Computed values

Formula	Space group	Method	Plasma frequency [eV]	Rms Fermi velocity [×10⁵ m/s]	Resistivity times mean free path [×10⁻¹⁶ Ω m²]	Lowest plasma frequency [eV]	Highest plasma frequency [eV]	Resistivity times mean free path along best axis [×10⁻¹⁶ Ω m²]
Fe₄ScSi₂	Pnnm	r²SCAN	2.36	2.34	22.3	1.67	2.94	14.6